DFT results

With DFT (r2SCAN), we obtain for VAgAu2 (space group No. 123) a V 3d electron count per atom (filled states) of 3.9, an occupied V 3d band centre relative to E_F of -1.54 eV, an Ag 4d electron count per atom (filled states) of 9.9, an occupied Ag 4d band centre relative to E_F of -4.57 eV, an Au 5d electron count per atom (filled states) of 9.7 and an occupied Au 5d band centre relative to E_F of -4.85 eV.
Calculations on ordered Ba0.5Sr0.5Ge2 (space group No. 71) with DFT (r2SCAN) yield an ε_2^inter(0.5 eV) of 43, an ε_2^inter(0.75 eV) of 42, an ε_2^inter(1 eV) of 18, an ε_2^inter(1.25 eV) of 10, an ε_2^inter(1.5 eV) of 8.7 and an ε_2^inter(2 eV) of 7.8.
With DFT (r2SCAN), we obtain for LaAuTeS (space group Pbcm) an electronic band gap at the r2SCAN level without SOC of 0.86 eV.
With DFT (r2SCAN), we obtain for YNi2AsN (space group No. 63) a zz component of the Y electric-field-gradient tensor in its principal axis system of 13.2 ×10²¹ V/m², a η_Q(Y) of 0.11, a zz component of the Ni electric-field-gradient tensor in its principal axis system of -4.61 ×10²¹ V/m², a η_Q(Ni) of 0.70, a magnitude of the Ni quadrupole coupling constant of 18.0 MHz and a highest pure quadrupole resonance frequency of nickel of 9.73 MHz.
With DFT (r2SCAN), we obtain for WRh6Sn (space group No. 123) a density of states at the Fermi energy of 0.56 per eV per atom.
Calculations on Ta4Nb3Co6 (space group No. 166) with DFT (r2SCAN) yield an unscreened plasma frequency of 2.53 eV, a root-mean-square Fermi velocity of 1.96 ×10⁵ m/s, a ρλ of 16.2 ×10⁻¹⁶ Ω m², a minimum plasma frequency of 2.33 eV, a maximum plasma energy ħω_p of 2.63 eV and a product of bulk resistivity and mean free path (ρ_0λ) along the optimal axis of 15.1 ×10⁻¹⁶ Ω m².
Calculations on Pr4B4O11F2 (space group C2/c) with DFT (r2SCAN) yield an elastic tensor component C46 of -11.4 GPa.
Calculations on Nb2VAuN (space group No. 123) with DFT (r2SCAN) yield a ⟨q_Bader⟩(Nb) of 1.27 e, a ⟨q_Bader⟩(V) of 1.07 e, a ⟨q_Bader⟩(Au) of -1.73 e and a ⟨q_Bader⟩(N) of -1.89 e.